HgBe$_{2}$CdS$_{4}$ in I-42m, no. 121 by PET-OMat-S (machine-learned potential) => elastic stiffness c44 40.32 GPa, ν$_{VRH}$ 0.298, longitudinal acoustic velocity (polycrystalline average) 4.799 km s⁻¹, polycrystalline transverse sound velocity 2.575 km s⁻¹, Debye temperature (elastic) 316.7 K
Co$_{3}$Mo$_{2}$Si Laves phase by DFT (PBEsol) => elastic stiffness c44 135.9 GPa, ν$_{VRH}$ 0.268, longitudinal acoustic velocity (polycrystalline average) 7.324 km s⁻¹, polycrystalline transverse sound velocity 4.121 km s⁻¹, Debye temperature (elastic) 601.2 K
SnBa$_{2}$GeO$_{6}$ in P4/mmm, no. 123 by SevenNet-l3i5 (machine-learned potential) => elastic stiffness c44 105.1 GPa, ν$_{VRH}$ 0.222, longitudinal acoustic velocity (polycrystalline average) 6.274 km s⁻¹, polycrystalline transverse sound velocity 3.748 km s⁻¹, Debye temperature (elastic) 516.1 K
In7GaAs5Sb3 in R3m by PET-MAD-S 1.6 (machine-learned potential) => elastic stiffness c44 21.11 GPa, ν$_{VRH}$ 0.297, Vickers hardness predicted by an empirical model 3.605 GPa, longitudinal acoustic velocity (polycrystalline average) 3.848 km s⁻¹, polycrystalline transverse sound velocity 2.069 km s⁻¹, Debye temperature (elastic) 221.3 K
AlFeCuTi in F-43m, no. 216 by DFT (r2SCAN) => elastic stiffness c44 112.5 GPa, ν$_{VRH}$ 0.311, longitudinal acoustic velocity (polycrystalline average) 6.573 km s⁻¹, polycrystalline transverse sound velocity 3.444 km s⁻¹, Debye temperature (elastic) 491.4 K
Zn$_{2}$AgHf in Fm-3m, no. 225 by vdW-DF-cx => elastic stiffness c44 66.45 GPa, ν$_{VRH}$ 0.345, longitudinal acoustic velocity (polycrystalline average) 3.898 km s⁻¹, polycrystalline transverse sound velocity 1.896 km s⁻¹, Debye temperature (elastic) 251.7 K
SrPd3Li2 in P6/mmm by PET-OMat-S (machine-learned potential) => elastic stiffness c44 22.65 GPa, ν$_{VRH}$ 0.293, longitudinal acoustic velocity (polycrystalline average) 4.030 km s⁻¹, polycrystalline transverse sound velocity 2.180 km s⁻¹, Debye temperature (elastic) 275.9 K
CuNaSe in P6$_{3}$/mmc, no. 194 by BEEF-vdW => elastic stiffness c44 12.39 GPa, ν$_{VRH}$ 0.285, longitudinal acoustic velocity (polycrystalline average) 3.929 km s⁻¹, polycrystalline transverse sound velocity 2.155 km s⁻¹, Debye temperature (elastic) 259.3 K
Hf4TlGaN2 in P-6m2 by PET-OMat-S (machine-learned potential) => elastic stiffness c44 89.08 GPa, ν$_{VRH}$ 0.271, longitudinal acoustic velocity (polycrystalline average) 4.397 km s⁻¹, polycrystalline transverse sound velocity 2.466 km s⁻¹, Debye temperature (elastic) 321.7 K
InTi$_{4}$N$_{3}$ in P6$_{3}$/mmc, no. 194 by DFT (PBEsol) => elastic stiffness c44 140.6 GPa, ν$_{VRH}$ 0.218, longitudinal acoustic velocity (polycrystalline average) 7.917 km s⁻¹, polycrystalline transverse sound velocity 4.753 km s⁻¹, Debye temperature (elastic) 691.9 K
ZnAgAu$_{2}$ in P4/mmm, no. 123 by SevenNet-l3i5 (machine-learned potential) => elastic stiffness c44 12.16 GPa, ν$_{VRH}$ 0.459
Al$_{3}$Cu$_{3}$Rh in R3m, no. 160 by PET-OMat-S (machine-learned potential) => elastic stiffness c44 42.70 GPa, ν$_{VRH}$ 0.328, longitudinal acoustic velocity (polycrystalline average) 5.316 km s⁻¹, polycrystalline transverse sound velocity 2.689 km s⁻¹, Debye temperature (elastic) 375.2 K
Ga$_{2}$ZnLiSc$_{4}$ in P4/mmm, no. 123 by SevenNet-0 (machine-learned potential) => elastic stiffness c44 25.37 GPa, ν$_{VRH}$ 0.411, longitudinal acoustic velocity (polycrystalline average) 4.560 km s⁻¹, polycrystalline transverse sound velocity 1.772 km s⁻¹, Debye temperature (elastic) 223.9 K
AlNiTcTi in F-43m, no. 216 by DFT (PBEsol) => elastic stiffness c44 98.43 GPa, ν$_{VRH}$ 0.284, longitudinal acoustic velocity (polycrystalline average) 6.734 km s⁻¹, polycrystalline transverse sound velocity 3.699 km s⁻¹, Debye temperature (elastic) 519.1 K
CoPtNi2 in P4/mmm by PET-OMat-S (machine-learned potential) => elastic stiffness c44 131.0 GPa, ν$_{VRH}$ 0.277, longitudinal acoustic velocity (polycrystalline average) 4.956 km s⁻¹, polycrystalline transverse sound velocity 2.754 km s⁻¹, Debye temperature (elastic) 397.3 K
Ni$_{12}$CoMn$_{3}$ in P4/mmm, no. 123 by MEAM (force field) => elastic stiffness c44 100.9 GPa, ν$_{VRH}$ 0.315, longitudinal acoustic velocity (polycrystalline average) 5.730 km s⁻¹, polycrystalline transverse sound velocity 2.981 km s⁻¹, Debye temperature (elastic) 443.7 K
Al$_{2}$Co$_{8}$MoW in P3m1, no. 156 by SevenNet-l3i5 (machine-learned potential) => elastic stiffness c44 24.80 GPa, ν$_{VRH}$ 0.381, longitudinal acoustic velocity (polycrystalline average) 5.444 km s⁻¹, polycrystalline transverse sound velocity 2.389 km s⁻¹, Debye temperature (elastic) 349.4 K
InCoHf$_{2}$ in P4/mmm, no. 123 by PET-OMat-S (machine-learned potential) => elastic stiffness c44 22.89 GPa, ν$_{VRH}$ 0.383, longitudinal acoustic velocity (polycrystalline average) 3.545 km s⁻¹, polycrystalline transverse sound velocity 1.546 km s⁻¹, Debye temperature (elastic) 195.6 K
TiTl$_{2}$FCl$_{4}$ in P4/mmm, no. 123 by SevenNet-l3i5 (machine-learned potential) => elastic stiffness c44 5.92 GPa, ν$_{VRH}$ 0.302, longitudinal acoustic velocity (polycrystalline average) 2.553 km s⁻¹, polycrystalline transverse sound velocity 1.360 km s⁻¹, Debye temperature (elastic) 147.6 K
Ga$_{3}$LiAs$_{2}$Se$_{2}$ in P-4m2, no. 115 by MACE-MPA-0 (machine-learned potential) => elastic stiffness c44 27.79 GPa, ν$_{VRH}$ 0.277, longitudinal acoustic velocity (polycrystalline average) 4.050 km s⁻¹, polycrystalline transverse sound velocity 2.250 km s⁻¹, Debye temperature (elastic) 259.3 K
PtNi8 in I4/mmm by EAM (force field) => elastic stiffness c44 117.7 GPa, ν$_{VRH}$ 0.318, longitudinal acoustic velocity (polycrystalline average) 5.222 km s⁻¹, polycrystalline transverse sound velocity 2.699 km s⁻¹, Debye temperature (elastic) 403.7 K
SnNi$_{2}$Sb in P-6m2, no. 187 by PET-OMat-S (machine-learned potential) => elastic stiffness c44 69.09 GPa, ν$_{VRH}$ 0.323, longitudinal acoustic velocity (polycrystalline average) 4.507 km s⁻¹, polycrystalline transverse sound velocity 2.305 km s⁻¹, Debye temperature (elastic) 296.9 K
Sn$_{4}$CGe$_{3}$ in P3m1, no. 156 by DFT (PBEsol) => elastic stiffness c44 24.78 GPa, ν$_{VRH}$ 0.299, Vickers hardness predicted by an empirical model 4.128 GPa, longitudinal acoustic velocity (polycrystalline average) 4.044 km s⁻¹, polycrystalline transverse sound velocity 2.165 km s⁻¹, Debye temperature (elastic) 245.9 K
CaCuAl4Ge2 in R-3m by PET-OMat-S (machine-learned potential) => elastic stiffness c44 38.36 GPa, ν$_{VRH}$ 0.247, longitudinal acoustic velocity (polycrystalline average) 5.570 km s⁻¹, polycrystalline transverse sound velocity 3.229 km s⁻¹, Debye temperature (elastic) 395.6 K